DFT results

r2SCAN-D4//ωB97X-D3(BJ) gives the vapor-phase oxidative addition (OA) step MoI4 + SiH4 → MoH(SiH3)I4 (remark: the same calculation in ωB97M-V missed its lab check on activation energies; part of the path wasn't followed, so the barrier may be higher) an enthalpy barrier at 298 K for the singlet channel relative to the free reactants of 148.2 kJ/mol.

PBE0-D3(BJ)//ωB97X-D3(BJ) predicts that the gas-phase reaction RuCp2 + Si(OH)3(Si(OH)3) → Ru(Si(OH)3)Cp + Si(OH)3(cyclo[CHCHCHCHCH]) (second reactant: a molecular model of an oxygen vacancy, which is an Si-Si bond; surface modeled: silica) (remark: not checked against measurements) has a TS enthalpy at 298 K relative to separated reactants (singlet pathway, step 1 of 2) of 155.1 kJ/mol.

PBE0-D3(BJ)//ωB97X-D3(BJ) gives the formation of HfI3 and HI from HfI4 and a free H atom via gas-phase abstraction (remark: the same calculation in ωB97M-V missed its lab check on activation energies; the saddle lies below the separated products; a lower saddle may exist; part of the path wasn't followed, so the barrier may be higher; strong spin-orbit coupling is left out) a transition-state enthalpy at 298 K (relative to the separated reactants, doublet path) of 43.5 kJ/mol.

ωB97M-V//ωB97X-D3(BJ) gives the gas-phase ligand exchange Rh(CH2CHCH2)3 + AlI3 → Rh(CH2CHCH2)2I + Al(CH2CHCH2)I2 (remark: not checked against measurements) a TS enthalpy at 298 K relative to separated reactants (singlet pathway, step 1 of 2) of -47.0 kJ/mol.

PW6B95-D3(BJ)//ωB97X-D3(BJ) gives the homogeneous gas-phase protolytic reaction between IrF6 and HI producing IrF5I and HF (remark: the same calculation in ωB97M-V missed its lab check on activation energies; strong spin-orbit coupling is left out) a transition-state enthalpy at 298 K (relative to the separated reactants, quartet path, step 2 of 2) of -2.3 kJ/mol.

CCSD(T)//ωB97X-D3(BJ) gives the gas-phase conversion of IrCl(CO)3 to Ir(SiH3)(CO)3 via silylation by SiH4 with release of HCl (remark: not checked against measurements; its basis overbinds saddles with such heavy atoms, so the barrier is probably too low) a TS enthalpy at 298 K relative to separated reactants (singlet pathway, step 1 of 2) of 40.2 kJ/mol.

PW6B95-D3(BJ)//ωB97X-D3(BJ) predicts that the gas-phase ligand exchange WH2Cp2 + AlH3 → WH3Cp + AlH2Cp (remark: not checked against measurements; one step's saddle wasn't found in DFT; strong spin-orbit coupling is left out) has a TS enthalpy at 298 K relative to separated reactants (singlet pathway, step 1 of 2) of 58.2 kJ/mol.

PBE0-D3(BJ)//ωB97X-D3(BJ) predicts that the gas-phase protolysis SiH3N(CH3)2 + HI → SiH3I + HN(CH3)2 (remark: the same calculation in ωB97M-V missed its lab check on activation energies) has a TS enthalpy at 298 K relative to separated reactants (singlet pathway, step 2 of 2) of -32.5 kJ/mol.

CCSD(T)//ωB97X-D3(BJ) predicts that the vapor-phase oxidative addition (OA) step Co(CH2CHCH2)(CO)2 + SiH4 → CoH(CH2CHCH2)(SiH3)(CO)2 (remark: the same calculation in ωB97M-V missed its lab check on activation energies; a large T1 diagnostic; part of the path wasn't followed, so the barrier may be higher; its basis overbinds saddles with such heavy atoms, so the barrier is probably too low) has an enthalpy barrier at 298 K for the singlet channel relative to the free reactants of -29.5 kJ/mol.

PBE0-D3(BJ)//ωB97X-D3(BJ) predicts that the gas-phase ligand exchange Ir(acac)(CO)2 + AlCl3 → IrCl(CO)2 + Al(acac)Cl2 (acac: acetylacetonate) (remark: not checked against measurements) has a TS enthalpy at 298 K relative to separated reactants (singlet pathway, step 2 of 2) of -125.3 kJ/mol.

PW6B95-D3(BJ)//ωB97X-D3(BJ) predicts that the gas-phase ligand exchange Cu(iPr-amd) + Al(CH3)3 → Cu(CH3) + Al(iPr-amd)(CH3)2 (iPr-amd: N,N'-diisopropylacetamidinate) (remark: not checked against measurements) has a TS enthalpy at 298 K relative to separated reactants (singlet pathway, step 2 of 2) of -135.7 kJ/mol.

PW6B95-D3(BJ)//ωB97X-D3(BJ) predicts that the gas-phase oxidative addition RhCl(CO)2 + SiH4 → RhH(SiH3)Cl(CO)2 (remark: the same calculation in ωB97M-V missed its lab check on activation energies; a lower saddle may exist) has a TS enthalpy at 298 K relative to separated reactants (singlet pathway, step 2 of 2) of -59.2 kJ/mol.